Simulation summary

Formula	Symmetry	expt.	Theory	Remark	Result
SiPH6I	Cm	-	r2SCAN+D4	-	magnetic moment 0.00 μB per atom
HfZrN2	P63/mmc	-	DFT-r2SCAN	-	volume 11.8 Å³ per atom
Ni2RbSe2	I4/mmm	-	r2SCAN+rVV10	-	magnetic moment 0.48 μB per atom
HfCoLu2O6	P2_1/c	-	r2SCAN+U	the magnetic order is undecided	magnetic moment 0.30 μB per atom
vacancy-ordered double perovskite SnK2Cl6	Fm-3m	density = 2.7 g/cm³ (specific gravity)	r2SCAN+rVV10	-	density 2.82 g/cm³; energy above competing phases 6 meV/atom; cohesive energy 3.25 eV/atom
ZnNa2SiO4	Pc	-	DFT-HSE06	-	theoretical band gap 5.06 eV
Mo2Ba3O5I2	I4/mmm	-	DFT-r2SCAN	-	volume 21.2 Å³ per atom
SnNp2O2	I4/mmm	-	DFT-PBE	-	theoretical band gap 0.00 eV
TaInYb2O6	R3	-	r2SCAN+U	-	volume 12.9 Å³ per atom
Ba2SiO3(CO3)	P21	-	DFT-r2SCAN	-	magnetic moment 0.00 μB per atom
ZnPb2F6	P31c	-	DFT-PBEsol	-	density 7.75 g/cm³
Zn2YbAs2	P-3m1	-	DFT-r2SCAN	-	bulk modulus 68 GPa
spinel Cr2HgSe4	-	-	DFT-HSE06	-	formation energy -0.74 eV per atom
TaHf3LaO10	Cm	-	DFT-PBE	-	volume 14.8 Å³ per atom
RbMnTe2	I-4m2	-	DFT-PBE	-	volume 35.5 Å³ per atom
Gd4PbO4Br	P4_2/mmc	-	r2SCAN+rVV10	-	largest atomic moment 6.84 μB; magnetisation 0.01 T; size of the spin polarisation at Fermi level 5 %; lead of parallel spins over the best other order -9 meV per magnetic atom